DFT results

Task: estimate the WC result for the (010) surface of Hg2Zn2S3Se in Cm (10.0 Å film).
Answer: electron affinity 4.10 eV

Q: What does r2SCAN meta-GGA give for a (110)-oriented surface of barium gold phosphide Ba2AuP in Fm-3m (film thickness 8.3 Å)?
A: The electron affinity is 2.47 eV.